Computed values

Compound, Case, Theory, Remark, Result
O vacancy with added NH near the interface of amorphous SiO2 on amorphous InGaZnO4, "a-SiO2 side of interface 1, d = 0.3 Å", HISS, one site in one model; the passivant doesn't stay bonded at the defect; includes a wider rearrangement of the stack; an unsure charge correction; the same calculation in HSE06 missed its lab check, "trap energy ET − EV for the +6/+3 transition, with respect to the a-InGaZnO4 valence band 1.47 eV"
"near-interfacial V_O defect with one N atom added, a-Al2O3 on a-InGaZnO4", "a-Al2O3 side of interface 1, d = 1.2 Å", TASK, one site in one model; a metastable level in HSE06; includes a wider rearrangement of the stack; the same calculation in HSE06 missed its lab check, "trap energy ET − EV for the +2/+1 transition, with respect to the a-InGaZnO4 valence band 2.23 eV"
interstitial O near the interface of amorphous HfO2 on amorphous InGaZnO4, "3.8 Å into the amorphous HfO2 from interface 1, bonded to 3 Hf at charge +2, bonded to 1 Ga + 2 Hf + 1 In at charge -2", HISS, one site in one model; one charge is only metastable; the defect moves or rebonds away from this site; the same calculation in HSE06 missed its lab check, "trap energy ET − EV for the 0/-1 transition, with respect to the a-InGaZnO4 valence band 3.58 eV"